Formula & System & Theory & Remark & Result \\
\hline
amorphous 2:3:1 indium-gallium-zinc oxide & O atom (bonded to 1 In and 2 Ga at 1.84 to 2.08 Å), quenched, defect-free, sample ID 6 & LAK on r²SCAN geometries & such values missed their lab check; a learned potential made the glass; the sign means little, as η is near 1 & C_Q (e²qQ/h) of ¹⁷O 3.53 MHz \\
a-In-Zn-O (cation ratio In:Zn = 2:1) & O atom (bonded to 4 In at 2.07 to 2.34 Å), quenched, defect-free, sample ID 8 & r²SCAN with semicore states & such values missed their lab check; a learned potential made the glass & C_Q (e²qQ/h) of ¹⁷O 2.93 MHz \\
a-In-Zn-O (cation ratio In:Zn = 5:1) & O atom (bonded to 3 In and 1 Zn at 1.99 to 2.37 Å) (the lower in coupling of 2 such), quenched, defect-free, sample ID 6 & r²SCAN with semicore states & such values missed their lab check; a learned potential made the glass & C_Q (e²qQ/h) of ¹⁷O -2.57 MHz \\
a-In-Ga-O (cation ratio In:Ga = 1:1) & O atom (bonded to 1 In and 2 Ga; 2.92 Å from the defect) at an O vacancy with one H 2.1 Å away (charge -1; as H on metal; the missing O was bonded to 1 In and 2 Ga; the metals nearest to the vacant site are Ga at 1.4 Å, In at 1.7 Å, Ga at 2.5 Å, Ga at 3.4 Å and Ga at 3.4 Å) & r²SCAN & such values missed their lab check; a learned potential made the glass; the structure isn't a minimum in HSE06; metals trap two of the electrons, and in HSE06 such forms are almost never as stable as charge +1; the sign means little, as η is near 1 & C_Q (e²qQ/h) of ¹⁷O -3.65 MHz; η (EFG) 0.99 \\
amorphous 2:1:3 indium-gallium-zinc oxide & O atom (bonded to 2 In and 1 Ga; 3.77 Å from the defect) at interstitial H (charge -1; as H on metal; nearest metals Zn at 1.7 Å, Ga at 1.8 Å, In at 2.6 Å, Ga at 3.0 Å and Zn at 3.0 Å) & LAK on r²SCAN geometries & such values missed their lab check; a learned potential made the glass; usually not the lowest form at this charge & C_Q (e²qQ/h) of ¹⁷O 4.69 MHz \\
a-In-Ga-O (cation ratio In:Ga = 1:5) & O atom (bonded to 3 Ga; 3.10 Å from the defect) at interstitial H (charge -1; as a hydroxyl; nearest metals Ga at 2.5 Å, Ga at 2.5 Å, Ga at 2.6 Å, Ga at 2.6 Å and Ga at 2.9 Å) & LAK on r²SCAN geometries & such values missed their lab check; a learned potential made the glass; metals trap two of the electrons, and in HSE06 such forms are almost never as stable as charge +1; includes a lasting rearrangement of the glass & C_Q (e²qQ/h) of ¹⁷O 4.67 MHz \\
amorphous 1:1:4 indium-gallium-zinc oxide & O atom (bonded to 2 Ga and 2 Zn; to 2 Ga and 1 Zn without the defect; 3.47 Å from the defect) at an O vacancy (charge +2; the missing O was bonded to 4 Zn; nearest metals Zn at 1.9 Å, Zn at 2.0 Å, Zn at 2.2 Å, Zn at 2.5 Å and Zn at 3.4 Å) & r²SCAN & such values missed their lab check; a learned potential made the glass; includes a lasting rearrangement of the glass & C_Q (e²qQ/h) of ¹⁷O -3.57 MHz; η (EFG) 0.56 \\
amorphous 1:3:2 indium-gallium-zinc oxide & O atom (bonded to 1 In, 1 Ga and 2 Zn at 1.90 to 2.15 Å), quenched, defect-free, sample ID 6 & r²SCAN with semicore states & such values missed their lab check; a learned potential made the glass & C_Q (e²qQ/h) of ¹⁷O 3.26 MHz \\
a-Ga-Zn-O (cation ratio Ga:Zn = 1:2) & O atom (bonded to 1 Ga and 3 Zn at 1.93 to 2.07 Å), quenched, defect-free, sample ID 7 & r²SCAN with semicore states & such values missed their lab check; a learned potential made the glass & C_Q (e²qQ/h) of ¹⁷O -1.37 MHz \\
amorphous 5:1:6 indium-gallium-zinc oxide & O atom (bonded to 2 In, 1 Ga and 1 Zn; 3.37 Å from the defect) at an O vacancy with one H 2.6 Å away (charge -1; as H on metal; the missing O was bonded to 2 In and 2 Zn; the metals nearest to the vacant site are In at 1.6 Å, In at 1.9 Å, Zn at 2.6 Å, Zn at 2.7 Å and Zn at 2.9 Å) & HSE06 on r²SCAN geometries & such values missed their lab check; a learned potential made the glass; it may ionize in a larger cell; metals trap two of the electrons, and in HSE06 such forms are almost never as stable as charge +1 & C_Q (e²qQ/h) of ¹⁷O 3.68 MHz \\
amorphous In-Ga oxide (In:Ga = 1:2) & O atom (bonded to 1 In and 3 Ga; to 1 In and 2 Ga without the defect; 3.87 Å from the defect) at an O vacancy (charge 0; the missing O was bonded to 1 In and 2 Ga; nearest metals In at 1.6 Å, Ga at 1.7 Å, Ga at 2.4 Å, Ga at 3.2 Å and Ga at 3.7 Å) & r²SCAN & such values missed their lab check; a learned potential made the glass & C_Q (e²qQ/h) of ¹⁷O 2.63 MHz; η (EFG) 0.41 \\
amorphous Ga-Zn oxide (Ga:Zn = 5:1) & O atom (bonded to 2 Ga and 1 Zn at 1.80 to 1.93 Å), defect-free, quenched sample 6 & r²SCAN with semicore states & such values missed their lab check; a learned potential made the glass & C_Q (e²qQ/h) of ¹⁷O 4.91 MHz \\
a-In-Ga-O (cation ratio In:Ga = 2:1) & O atom (bonded to 3 In and 1 Ga; 3.85 Å from the defect) at interstitial H (charge -1; as a hydroxyl; nearest metals In at 2.5 Å, Ga at 2.7 Å, In at 2.8 Å, In at 2.8 Å and Ga at 2.9 Å) & LAK on r²SCAN geometries & such values missed their lab check; a learned potential made the glass; it may ionize in a larger cell; metals trap two of the electrons, and in HSE06 such forms are almost never as stable as charge +1; includes a lasting rearrangement of the glass & C_Q (e²qQ/h) of ¹⁷O 4.56 MHz \\
amorphous 4:1:1 indium-gallium-zinc oxide & O atom (bonded to 2 In and 2 Zn; to 2 In and 1 Zn without the defect; 3.65 Å from the defect) at an O vacancy with one H 3.7 Å away (charge -1; as H on metal; the missing O was bonded to 4 In; the metals nearest to the vacant site are Ga at 1.7 Å, In at 1.7 Å, In at 1.8 Å, In at 3.2 Å and Zn at 3.6 Å) & HSE06 on r²SCAN geometries & such values missed their lab check; a learned potential made the glass; it may ionize in a larger cell; metals trap two of the electrons, and in HSE06 such forms are almost never as stable as charge +1 & C_Q (e²qQ/h) of ¹⁷O 4.44 MHz \\
amorphous 1:3:6 indium-gallium-zinc oxide & O atom (bonded to 4 Zn; 2.83 Å from the defect) at interstitial H (charge -1; as H on metal; nearest metals In at 1.8 Å, Zn at 1.9 Å, Zn at 2.5 Å, Zn at 3.0 Å and Zn at 3.0 Å) & r²SCAN & such values missed their lab check; a learned potential made the glass; usually not the lowest form at this charge & C_Q (e²qQ/h) of ¹⁷O -1.43 MHz; η (EFG) 0.42 \\
a-Ga-Zn-O (cation ratio Ga:Zn = 1:5) & O atom (bonded to 1 Ga and 3 Zn; 2.75 Å from the defect) at an O vacancy holding one H (charge -1; as H on metal; the missing O was bonded to 1 Ga and 3 Zn; nearest metals Ga at 1.7 Å, Zn at 1.8 Å, Zn at 2.3 Å, Zn at 2.6 Å and Zn at 3.1 Å) & LAK on r²SCAN geometries & such values missed their lab check; a learned potential made the glass; it may ionize in a larger cell; metals trap two of the electrons, and in HSE06 such forms are almost never as stable as charge +1 & C_Q (e²qQ/h) of ¹⁷O 2.95 MHz \\
a-In-Zn-O (cation ratio In:Zn = 1:3) & O atom (bonded to 1 In and 3 Zn; 3.30 Å from the defect) at interstitial H (charge -1; as a hydroxyl; nearest metals In at 2.6 Å, Zn at 2.7 Å, In at 2.7 Å, Zn at 2.9 Å and Zn at 2.9 Å) & HSE06 on r²SCAN geometries & such values missed their lab check; a learned potential made the glass; it may ionize in a larger cell; metals trap two of the electrons, and in HSE06 such forms are almost never as stable as charge +1; includes a lasting rearrangement of the glass & C_Q (e²qQ/h) of ¹⁷O 3.64 MHz \\
melt-quenched amorphous InGaZnO$_{4}$ (quench rate 270 K/ps) & O atom (bonded to 2 In and 1 Ga; 2.72 Å from the defect) at an O vacancy with one H 4.6 Å away (charge +1; as H on metal; the missing O was bonded to 1 In and 3 Zn; the metals nearest to the vacant site are Zn at 1.9 Å, Zn at 2.3 Å, In at 2.6 Å, Zn at 2.9 Å and Ga at 3.2 Å) & LAK on r²SCAN geometries & such values missed their lab check; a learned potential made the glass; includes a lasting rearrangement of the glass & C_Q (e²qQ/h) of ¹⁷O 5.02 MHz \\
amorphous In-Ga-Zn oxide (In:Ga:Zn = 2:1:2) & O atom (bonded to 1 In and 2 Zn at 1.94 to 2.08 Å), defect-free, quenched sample 7 & LAK on r²SCAN geometries & such values missed their lab check; a learned potential made the glass & C_Q (e²qQ/h) of ¹⁷O -2.76 MHz \\
amorphous 3:1:2 indium-gallium-zinc oxide & O atom (bonded to 2 In and 2 Zn; to 3 In and 1 Zn without the defect; 2.58 Å from the defect) at an O vacancy holding two H (charge 0; as two H on metals; the missing O was bonded to 4 In; nearest metals In at 2.1 Å, In at 2.2 Å, In at 2.5 Å, In at 2.5 Å and Ga at 3.6 Å) & HSE06 on r²SCAN geometries & such values missed their lab check; a learned potential made the glass & C_Q (e²qQ/h) of ¹⁷O -3.11 MHz \\
a-In-Zn-O (cation ratio In:Zn = 1:5) & O atom (bonded to 3 In and 1 Zn; 3.15 Å from the defect) at an O vacancy (charge +2; the missing O was bonded to 3 In and 1 Zn; nearest metals In at 2.3 Å, In at 2.4 Å, In at 2.7 Å, Zn at 2.8 Å and Zn at 3.2 Å) & LAK on r²SCAN geometries & such values missed their lab check; a learned potential made the glass & C_Q (e²qQ/h) of ¹⁷O -2.37 MHz \\
amorphous In2O3 & O atom (bonded to 4 In; 3.63 Å from the defect) at an O vacancy holding two H (charge +2; as one H on metal and a hydroxyl; the missing O was bonded to 4 In; nearest metals In at 2.1 Å, In at 2.1 Å, In at 2.4 Å, In at 2.6 Å and In at 3.5 Å) & r²SCAN & such values missed their lab check; a learned potential made the glass & C_Q (e²qQ/h) of ¹⁷O 4.36 MHz; η (EFG) 0.35 \\
a-In-Zn-O (cation ratio In:Zn = 1:1) & O atom (bonded to 2 In and 2 Zn; 2.92 Å from the defect) at an O vacancy (charge 0; the missing O was bonded to 3 In and 1 Zn; nearest metals Zn at 1.6 Å, In at 2.0 Å, In at 2.0 Å, In at 2.9 Å and In at 3.1 Å) & r²SCAN & such values missed their lab check; a learned potential made the glass & C_Q (e²qQ/h) of ¹⁷O 5.38 MHz; η (EFG) 0.50 \\
a-Ga-Zn-O (cation ratio Ga:Zn = 2:1) & O atom (bonded to 2 Ga and 1 Zn; 3.17 Å from the defect) at an O vacancy (charge +2; the missing O was bonded to 3 Ga; nearest metals Ga at 1.7 Å, Ga at 1.9 Å, Ga at 2.5 Å, Ga at 3.3 Å and Zn at 3.3 Å) & HSE06 on r²SCAN geometries & such values missed their lab check; a learned potential made the glass; includes a lasting rearrangement of the glass & C_Q (e²qQ/h) of ¹⁷O 6.13 MHz \\
amorphous 1:1:2 indium-gallium-zinc oxide & O atom (bonded to 1 In, 1 Ga and 2 Zn; 3.92 Å from the defect) at an O vacancy (charge 0; the missing O was bonded to 1 In and 2 Zn; nearest metals Zn at 1.9 Å, Zn at 2.0 Å, Ga at 2.7 Å, In at 2.7 Å and Zn at 3.5 Å) & HSE06 on r²SCAN geometries & such values missed their lab check; a learned potential made the glass & C_Q (e²qQ/h) of ¹⁷O -3.10 MHz \\
a-In-Ga-O (cation ratio In:Ga = 3:1) & O atom (bonded to 2 In and 1 Ga; 3.39 Å from the defect) at an O vacancy (charge +2; the missing O was bonded to 2 In and 2 Ga; nearest metals Ga at 2.3 Å, In at 2.3 Å, Ga at 2.4 Å, In at 2.6 Å and Ga at 3.4 Å) & LAK on r²SCAN geometries & such values missed their lab check; a learned potential made the glass; includes a lasting rearrangement of the glass & C_Q (e²qQ/h) of ¹⁷O 5.81 MHz \\
a-In-Zn-O (cation ratio In:Zn = 1:2) & O atom (bonded to 2 In and 1 Zn; 2.80 Å from the defect) at an O vacancy with one H 2.6 Å away (charge -1; as H on metal; the missing O was bonded to 2 In and 1 Zn; the metals nearest to the vacant site are Zn at 1.7 Å, In at 1.7 Å, In at 1.9 Å, In at 3.2 Å and Zn at 3.7 Å) & HSE06 on r²SCAN geometries & such values missed their lab check; a learned potential made the glass; metals trap two of the electrons, and in HSE06 such forms are almost never as stable as charge +1 & C_Q (e²qQ/h) of ¹⁷O 5.94 MHz \\
amorphous In-Ga-Zn oxide (In:Ga:Zn = 1:2:1) & O atom (bonded to 1 In, 1 Ga and 1 Zn; 3.22 Å from the defect) at interstitial H (charge -1; as H on metal; nearest metals Ga at 1.6 Å, Ga at 2.7 Å, Zn at 2.7 Å, Zn at 3.0 Å and Zn at 3.3 Å) & r²SCAN & such values missed their lab check; a learned potential made the glass; usually not the lowest form at this charge; the sign means little, as η is near 1 & C_Q (e²qQ/h) of ¹⁷O 5.21 MHz; η (EFG) 0.92 \\
amorphous In-Ga-Zn oxide (In:Ga:Zn = 3:1:1) & O atom (bonded to 2 In, 1 Ga and 1 Zn; 3.00 Å from the defect) at interstitial H (charge +1; as a hydroxyl; nearest metals In at 2.6 Å, Ga at 2.7 Å, In at 2.7 Å, In at 2.9 Å and In at 3.0 Å) & LAK on r²SCAN geometries & such values missed their lab check; a learned potential made the glass & C_Q (e²qQ/h) of ¹⁷O -1.98 MHz \\
amorphous 10:1:1 indium-gallium-zinc oxide & O atom (bonded to 3 In and 1 Zn; 2.98 Å from the defect) at interstitial H (charge +1; as a hydroxyl; nearest metals In at 2.6 Å, Ga at 2.7 Å, In at 2.7 Å, In at 3.3 Å and In at 3.4 Å) & r²SCAN & such values missed their lab check; a learned potential made the glass; includes a lasting rearrangement of the glass & C_Q (e²qQ/h) of ¹⁷O -4.25 MHz; η (EFG) 0.15 \\
amorphous 3:2:1 indium-gallium-zinc oxide & O atom (bonded to 2 Ga and 1 Zn; to 1 In, 2 Ga and 1 Zn without the defect; 1.68 Å from the defect) at interstitial H (charge +1; as a hydroxyl; nearest metals Ga at 2.4 Å, Ga at 2.6 Å, Ga at 2.6 Å, In at 2.6 Å and In at 2.9 Å) & LAK on r²SCAN geometries & such values missed their lab check; a learned potential made the glass; the sign means little, as η is near 1 & C_Q (e²qQ/h) of ¹⁷O -3.28 MHz \\
amorphous 1:4:1 indium-gallium-zinc oxide & O atom (bonded to 1 In and 2 Ga; 2.61 Å from the defect) at an O vacancy holding two H (charge +2; as one H on metal and a hydroxyl; the missing O was bonded to 2 Ga and 1 Zn; nearest metals Ga at 1.9 Å, Ga at 2.2 Å, Zn at 2.6 Å, Ga at 3.0 Å and Ga at 3.6 Å) & LAK on r²SCAN geometries & such values missed their lab check; a learned potential made the glass & C_Q (e²qQ/h) of ¹⁷O 4.88 MHz \\